Calculated properties

Si$_{0.5}$Ge$_{0.5}$(100)(2×1) with one Cl per dimer atom, etch step (*Si)SiCl3 + Cl(g) → *Si• + SiCl4(g) (Cl• breaking the last Si-Si back bond; once the site has reacted with 2 Cl2), A = 1.22 nm² per surface cell
functional: RPBE//r2SCAN+rVV10
remark: not checked against measurements; includes the strain of a crowded layer; one random arrangement of the alloy; other bonds change too
reaction energy of the product desorption step: -0.19 eV

amorphous SiO$_2$ with a surface OH concentration of 4.1 × 10¹⁴ cm⁻², etch step (*O)Si(OH)3 + H2O(g) → *OH + Si(OH)4(g) (H2O breaking the last Si-O back bond; once the site has reacted with 2 H2O), four-coordinate Si site, Si-O = 1.61/1.61/1.63/1.65 Å in the initial state, 1.63 Å bond dissociates, 1.45 nm² periodic cell
functional: rev-vdW-DF2//r2SCAN+rVV10
remark: not checked against measurements; a better way to the gas may need less; one patch of a glass that a learned potential made; one site of one small amorphous model; the surface is metastable, as it has a lower form
energy required to desorb the volatile reaction product: 1.35 eV

(0001) surface of ruthenium carrying 4.0 Cl per nm² on the terrace, etch step *RuCl + *Cl → RuCl2(g) (the Ru is an adatom, and takes Cl from the terrace), A = 1.01 nm² per surface cell
functional: RPBE//r2SCAN+rVV10
remark: not checked against measurements; the open-shell product is less sure; the product is barely a minimum
reaction energy of the product desorption step: 2.98 eV

amorphous MoO3 with 4.1 OH per nm² (a model of molybdenum's native oxide), reaction O-H* + HfCp(NMe2)3 → O-Hf(C5H5)(NMe2)2* + HNMe2 (HfCp(NMe2)3 = (cyclopentadienyl)tris(dimethylamido)hafnium), 1.46 nm² cell
functional: HSE06-D3(BJ)//r2SCAN+rVV10
remark: not checked against measurements; one patch of a glass that a learned potential made
byproduct desorption energy, E$_{des}$: 0.69 eV

hydroxylated hexagonal La2O3(0001), with 10.0 OH per nm², etch step *La + *OH + HBr(g) → *La-Br + H2O(g) (HBr turning OH into H2O), A = 1.20 nm² per surface cell
functional: r2SCAN+rVV10
remark: not checked against measurements; a better way to the gas may need less; the surface has many forms, and lower ones may exist; the surface is metastable, as it has a lower form
reaction energy of the product desorption step: 0.36 eV

(111) surface of iridium carrying 3.9 F per nm² on the terrace, etch step *IrF + *F → IrF2(g) (the Ir is an adatom, and takes F from the terrace), A = 1.02 nm² per surface cell
functional: RPBE//r2SCAN+rVV10
remark: not checked against measurements; the open-shell product is less sure; the product is barely a minimum
reaction energy of the product desorption step: 2.48 eV

(0001) surface of rhenium carrying 3.8 F per nm² on the terrace, etch step *ReF5 + *F → ReF6(g) (the Re is an adatom, and takes F from the terrace), A = 1.05 nm² per surface cell
functional: RPBE//r2SCAN+rVV10
remark: not checked against measurements; the open-shell product is less sure; the product is barely a minimum
reaction energy of the product desorption step: 0.00 eV

(110) surface of molybdenum carrying 3.6 F per nm² on the terrace, etch step *MoOF2 + *F → MoOF3(g) (the Mo is an adatom, and takes F from the terrace), A = 1.12 nm² per surface cell
functional: RPBE//r2SCAN+rVV10
remark: not checked against measurements; a structure isn't fully relaxed; the open-shell product is less sure
reaction energy of the product desorption step: 2.40 eV

(110) surface of tungsten carrying 3.5 Cl per nm² on the terrace, etch step *WOCl3 + *Cl → WOCl4(g) (the W is an adatom, and takes Cl from the terrace), A = 1.13 nm² per surface cell
functional: RPBE//r2SCAN+rVV10
remark: not checked against measurements; its electronic state is in doubt
ΔE$_{des}$ of the volatile product from its most stable adsorbed configuration located: 2.51 eV

fluorinated β-Ga$_2$O$_3$(010) with 11.6 F/nm², ligand transfer F* + CCl4 → Cl* + CFCl3, which hands Cl to a top Ga atom (originally bonded to 3 F and 2 O), A = 1.37 nm² per surface cell
functional: rev-vdW-DF2//r2SCAN+rVV10
remark: not checked against measurements; includes a rearrangement after desorption; the ligand ends on another atom; the surface is metastable, as it has a lower form
reaction energy of the product desorption step: -0.09 eV

(2×1) Si(100) with one chlorine atom chemisorbed on each atom of the surface dimers, etch step (*Si)2(*SiCl)SiCl → the surface without it + SiCl2(g) (SiCl2 leaving, with its neighbour's Cl; biaxially strained by -2%), 1.14 nm² slab model
functional: rev-vdW-DF2//r2SCAN+rVV10
remark: r2SCAN+rVV10 missed its lab check on desorption; for the first to leave a perfect terrace; the product is barely a minimum
energy required to desorb the volatile reaction product: 0.52 eV

GaN(0001) with 75% of the surface Ga atoms terminated by OH and 25% by H$_2$O, etch step *Ga + *OH + HCl(g) → *Ga-Cl + H2O(g) (HCl turning OH into H2O), A = 1.05 nm² per surface cell
functional: rev-vdW-DF2//r2SCAN+rVV10
remark: not checked against measurements; a better way to the gas may need less; other bonds change too; the polar slab has an unscreened field; the surface is metastable, as it has a lower form
reaction energy of the product desorption step: 0.37 eV

hydroxylated monoclinic HfO$_2$($\bar{1}$11) surface with terminal and bridging OH densities of 2.3 and 2.3 nm⁻², respectively, reaction O-H* + AlEt3 → O-AlEt2* + C2H6 (first ligand exchange), lateral cell area of 1.31 nm²
functional: HSE06-D3(BJ)//r2SCAN+rVV10
remark: not checked against measurements; includes a rearrangement after desorption; other bonds change too
E$_{des}$ (product): -0.61 eV

hydroxylated monoclinic ZrO2(001), with 7.5 bridging OH per nm², etch step *Zr + *OH + HF(g) → *Zr-F + H2O(g) (HF turning OH into H2O), 1.07 nm² cell
functional: RPBE//r2SCAN+rVV10
remark: not checked against measurements; a better way to the gas may need less
reaction energy of the product desorption step: -0.08 eV

amorphous Ta2O5 with 4.7 OH per nm², reaction O-H* + AlEt3 → O-AlEt2* + C2H6 (first ligand exchange), 1.27 nm² cell
functional: HSE06-D3(BJ)//r2SCAN+rVV10
remark: not checked against measurements; includes a rearrangement after desorption; one patch of a glass that a learned potential made
E$_{des}$ (product): -0.60 eV

hydroxylated α-Al2O3(0001), with 15.3 bridging OH per nm², reaction O-H* + SiMe3(NMe2) → O-SiMe3* + HNMe2 (first ligand exchange), 1.37 nm² cell
functional: rev-vdW-DF2//r2SCAN+rVV10
remark: not checked against measurements; includes a rearrangement after desorption; the by-product is still bonded
E$_{des}$ (product): -1.72 eV

AlN(10$\bar{1}$0) with Al-NH$_2$ and N-H surface groups, one on each top Al and N atom, reaction N-H* + AlMe3 → N-AlMe2* + CH4 (first ligand exchange), lateral cell area of 0.93 nm²
functional: HSE06-D3(BJ)//r2SCAN+rVV10
remark: not checked against measurements; includes a rearrangement after desorption; other bonds change too
E$_{des}$ (product): -0.05 eV

Ag(111) with 3.5 Br per nm² on its terrace, etch step *AgBr + *Br → AgBr2(g) (the Ag is an adatom, and takes Br from the terrace), 1.15 nm² cell
functional: r2SCAN+rVV10
remark: not checked against measurements; the open-shell product is less sure
reaction energy of the product desorption step: 3.67 eV
ΔE$_{des}$ of the volatile product from its most stable adsorbed configuration located: 3.93 eV

otherwise hydrogen-covered GaN (0001) face with a single Mg atom incorporated at the closest equivalent outermost-layer site not directly bonded to the reaction center, reaction CH3* + H* → CH4(g) (recombinative desorption) at two neighbouring top atoms (Ga-CH3 and Ga-H), 0.75 ML H coverage, 1.05 nm² surface cell
functional: r2SCAN+rVV10
remark: not checked against measurements; the surface rearranged as it relaxed
E$_{des}$ (product): 0.32 eV

otherwise clean Si(001)-2×1, with one Ga atom just under the site, reaction H* + H* → H2(g) (recombinative desorption) at neighbouring atoms of two dimers in one row (Si-H and Si-H), 2.36 nm² cell
functional: HSE06-D3(BJ)//r2SCAN+rVV10
remark: not checked against measurements; a bare dimer is flat rather than buckled in some state; includes a rearrangement after desorption; other bonds change too
E$_{des}$ (product): -0.18 eV

β-Si$_3$N$_4$(0001), surface coverage 6.0 NH$_2$ nm⁻² and 6.0 NH nm⁻², reaction N-H* + SiH3(NSi2H6) → N-SiH2(NSi2H6)* + H2 (first ligand exchange), lateral cell area of 1.50 nm²
functional: RPBE//r2SCAN+rVV10
remark: not checked against measurements; includes a rearrangement after desorption
E$_{des}$ (product): -0.20 eV

otherwise hydrogen-covered GaN (0001) face with a single In atom incorporated at the closest equivalent outermost-layer site not directly bonded to the reaction center, reaction NH3(g) + CH3* → NH2* + CH4(g) (exchange with a surface group; the molecule's H atom bonds to the surface group's C atom, and the rest of the molecule stays on the surface) at a surface Ga atom, H coverage of 3/4 monolayer, adjacent Ga-H group, surface supercell of 1.05 nm²
functional: rev-vdW-DF2//r2SCAN+rVV10
remark: not checked against measurements; includes a rearrangement after desorption
E$_{des}$ (product): -0.21 eV

otherwise H-covered Ge(001)-2×1, reaction GeH3* + H* → GeH2* + H2(g) (elimination from an adsorbed fragment; the group's H leaves with the other site's H) at neighbouring atoms of two dimers in one row (Ge-GeH3 and Ge-H), 2.56 nm² cell
functional: HSE06-D3(BJ)//r2SCAN+rVV10 with a CCSD(T) cluster correction
remark: not checked against measurements; includes a rearrangement after desorption
E$_{des}$ (product): -1.37 eV

otherwise H-covered GaN(0001), with one Al atom in the nearest like top site that isn't bonded to the site, reaction NH3(g) + CH3* → NH2* + CH4(g) (exchange with a surface group; the molecule's H atom bonds to the surface group's C atom, and the rest of the molecule stays on the surface) at a surface Ga atom, H on three top atoms in four, a neighbouring Ga bears H, 1.05 nm² cell
functional: HSE06-D3(BJ)//r2SCAN+rVV10
remark: not checked against measurements; includes a rearrangement after desorption
E$_{des}$ (product): -0.13 eV

MgCl2(10-14), ligand transfer Cl* + Hacac → acac* + HCl, which hands acac to a top Mg atom (originally bonded to 5 Cl), 1.56 nm² cell
functional: rev-vdW-DF2//r2SCAN+rVV10
remark: not checked against measurements; includes a rearrangement after desorption
reaction energy of the product desorption step: -0.30 eV